First-principles data

Si(100)-(2×1), with one Cl on each dimer atom, reaction HfCl4 → HfCl3* + Cl* (opening one of the surface's Si-Si bonds), 1.18 nm² cell by r2SCAN+rVV10 (remark: the saddle covers only part of the step) => Hf-Si distance at the transition state (a bond that the reaction forms) 2.84 Å, Cl-Si distance at the transition state (a bond that the reaction forms) 2.12 Å, Hf-Cl distance at the transition state (a bond that the reaction breaks) 2.97 Å, Si-Si distance at the transition state (a bond that the reaction breaks) 3.51 Å, lower bound on the transition state's imaginary frequency 17 cm-1
T-phase (P42/nmc) Hf₀.₅Zr₀.₅O₂ (110) film with 4 layers of metal ions and vacuum on both sides, indices based on a 3.6 × 3.6 × 5.2 Å unit cell, alternating Hf/Zr layers, 2 substitution(s) of 2 F for one O per 26 Å² on each side by HSE06 on r2SCAN+rVV10 geometries (remark: not checked against measurements; the film left that phase as it relaxed, and what it became depends on the search; the bare film was held to its symmetry) => energy change from the bare film (per O replaced by 2 F, taking up HF and giving off H2O, negative if favorable) -2.977 eV
GaHI⁻ + H dissociation channel of electron attachment to an isolated GaH₂I molecule by r2SCAN-D4//ωB97X-D3(BJ) (remark: not checked against measurements) => thermochemical threshold energy at 0 K 1.07 eV
Si(001)-(2×1):H surface, apart from the reacting sites, reaction CH3* + H* → CH4(g) (recombinative desorption) at neighbouring atoms of two dimers in one row (Si-CH3 and Ge-H), periodic surface cell, 2.36 nm² by RPBE//r2SCAN+rVV10 (remark: not checked against measurements; a state with two lone dangling bonds may have a lower, spin-polarized form) => reaction energy (to the separated products) 1.35 eV, reaction energy (to the adsorbed products, before desorption) 1.42 eV, desorption energy of the gaseous product -0.07 eV
substitutional chlorine impurity (Cl_O) in an amorphous oxide of In and Zn in the atomic ratio 1:2, relative to half a molecule each of Cl₂ and O₂, electron chemical potential at the CBM, O site with original nearest neighbours Zn at 1.95, 2.03 Å and In at 2.12, 2.51 Å by r²SCAN (remark: a learned potential made the glass; not checked against measurements; one site in one model) => formation energy (charge +1) 0.37 eV
binding of the NO₃⁻ anion to [Fe(NO₃)(H₂O)₅]²⁺ yielding [Fe(NO₃)₂(H₂O)₄]⁺ + H₂O in water, ligand, in any protonation state: nitrate by ωB97M-V/C-PCM//B3LYP-D4 with no outer waters (remark: the same calculation in ωB97M-V/SMD missed its lab check) => log10 of the binding constant at 25 °C 4.6
amorphous In-Ga-Zn-O (In:Ga:Zn = 3:1:1), In atom (bonded to 5 O; 3.61 Å from the defect) at an O vacancy holding one H (charge +1; as H on metal; the missing O was bonded to 1 In and 3 Zn; nearest metals Zn at 2.0 Å, Zn at 2.1 Å, Zn at 2.4 Å, In at 2.5 Å and In at 3.0 Å) by LAK on r2SCAN geometries (remark: such values missed their lab check, which had only other elements; a learned potential made the glass) => quadrupole coupling C_Q of ¹¹⁵In 233 MHz
near-interface C dangling bond backed by three Si, SiO₂ on the polar faces of 4H-SiC, model 3, 0.7 Å into the 4H-SiC from interface 2, the C face, (000-1), of 4H-SiC against SiO2, total charge 0, reaction: C• + H2 → C-H + H by RPBE + transition-state theory with a kT/h prefactor (remark: one path at one site in one model; the same calculation in HSE06 missed its lab check) => log10 of the zero-point-corrected forward rate per second (at 125 °C) 10.6, log10 of the zero-point-corrected forward rate per second (at 400 °C) 11.8